When Ti4Ta7Mn in P4/mmm is calculated with DFT-r2SCAN (remark: the magnetic order is undecided), the net magnetic moment is 0.13 μB per atom.
When SrCuSb2O5 in P-3 is calculated with DFT-r2SCAN, the net magnetic moment is 0.00 μB per atom.
When BCo3 in #62 is calculated with DFT-r2SCAN, the net magnetic moment is 1.06 μB per atom. As measured, it has a saturation moment per atom of 0.84 μB (printed per 3d atom).
We ran DFT-HSE06 on K3N5Ti3 in #36 and found that its net magnetic moment is 0.00 μB per atom.
When FeNi2O3 in #15 is calculated with r²SCAN+U, the net magnetic moment is 0.00 μB per atom.
We ran DFT-r2SCAN on Bi2CdGe in #122 and found that its net magnetic moment is 0.00 μB per atom.
When O5V2Y in #14 is calculated with r²SCAN+U, the net magnetic moment is 0.00 μB per atom.
When BeCd2Te3 in #136 is calculated with r²SCAN+rVV10, the net magnetic moment is 0.00 μB per atom.
When CoMnTa2Te4 in #31 is calculated with r²SCAN+rVV10 (remark: the magnetic order is undecided), the net magnetic moment is 0.46 μB per atom.
When Al2MgN4Si in #31 is calculated with DFT-HSE06, the net magnetic moment is 0.00 μB per atom.
We ran DFT-r2SCAN on CaO5SiTc in #15 and found that its net magnetic moment is 0.00 μB per atom.
We ran DFT-r2SCAN on In6O12Re in #148 and found that its net magnetic moment is 0.00 μB per atom.
When Mg3TaO5 in P1 is calculated with DFT-r2SCAN, the net magnetic moment is 0.00 μB per atom.
We ran DFT-r2SCAN on B6LuMnZr in #183 and found that its net magnetic moment is 0.31 μB per atom.
We ran r²SCAN+rVV10 on MgSn3As2Br2 in P-3m1 and found that its net magnetic moment is 0.00 μB per atom.
When Au3LaZn5 in #129 is calculated with DFT-r2SCAN, the net magnetic moment is 0.00 μB per atom.